Computed values

Within r2SCAN+rVV10, one H2 molecule in compacted amorphous SiO2 (at one cell's bottleneck, in a ring of 6 Si and 6 O atoms, centred 1.82 Å from the nearest atom of the undisturbed glass, closest contact H to O 2.25 Å, at the transition state) (remark: the glass is a bond-switching model) is found to have a net AIM charge on the molecule of 0.01 e, a bond length r of the molecule of 0.736 Å, a maximum atomic displacement of the glass of 0.51 Å and a ΔE_strain of the amorphous host of 0.22 eV. One N2 molecule in porous methylated silica glass (SiCOH) containing two CH3 groups per three Si (modeled by Si27C18O45H54) (at one cell's lowest site, centred 2.96 Å from the nearest atom of the undisturbed glass, closest contact N to H 2.82 Å, at rest) was studied in r2SCAN+rVV10 (remark: the glass is a bond-switching model), where its net AIM charge on the molecule equals 0.00 e, its bond length r of the molecule equals 1.112 Å, its maximum atomic displacement of the glass equals 0.17 Å and its ΔE_strain of the amorphous host equals 0.00 eV.